| compound | symmetry | system | theory | remark | vacuum work function [eV] | experimental value |
|---|---|---|---|---|---|---|
| CsVS3 | - | (100) film, about 10 Å thick (on the ordered crystal's own axes) | MS1 | doubtful | 4.11 | - |
| Pt5Ru3 | P4/mmm | (110) slab, 7.7 Å thick layer | DFT-HSE06 | - | 5.47 | - |
| AlCuGe | F-43m | (110) slab, 8.1 Å thick layer | r²SCAN+D3(BJ)-ATM+SOC | - | 4.49 | - |
| TaOI2 | - | neutral V_Ta in a sheet, periodic cell with 32 atoms | DFT (LDA) | doubtful: a missing or small moment may come from starting with too little spin, or none | 5.17 | - |
| V7W2Mo2 | C2/m | (001) surface, 17.1 Å film | DFT-r2SCAN | - | 4.15 | - |
| Rh4ZrSc5 | P4/mmm | (110) slab, 6.8 Å thick layer | r²SCAN+SOC | - | 3.86 | - |
| Al2Ni3 | Fdd2 | (100) slab, 4.2 Å thick layer | DFT-HSE06 | - | 4.68 | - |
| SrNi4P2 | P42/mnm | (001) surface, 8.7 Å film | DFT-HSE06 | - | 3.59 | - |
| CaLaS2 | P4/mmm | (110) surface, 17.2 Å film | DFT-PBEsol | - | 2.20 | - |
| InPt2Ti2 | P4/mbm | (100) slab, 11.0 Å thick layer | r²SCAN+SOC | - | 4.15 | - |
| Rh | R-3m | (0001) surface, 19.6 Å film | r²SCAN+SOC | - | 5.07 | Rh (fcc, Fm-3m): work function 4.8 eV (photoelectric) |
| Al3Rh2Nb | P4/mmm | (110) slab, 8.3 Å thick layer | r²SCAN+SOC | - | 4.54 | - |
| Ni3Rh | I4/mmm | (100) slab, 5.3 Å thick layer | vdW-DF2 | - | 5.29 | - |
| Sc4PtCu2Al | R-3m | (11-20) surface, 9.2 Å film | DFT-PBEsol | - | 3.63 | - |
| Ti2HfGe2 | P4/mbm | (101) slab, 12.2 Å thick layer | DFT-PBEsol | - | 3.84 | - |
| Re4YSi2 | P42/mnm | (001) slab, 10.3 Å thick layer | DFT-HSE06 | - | 4.60 | - |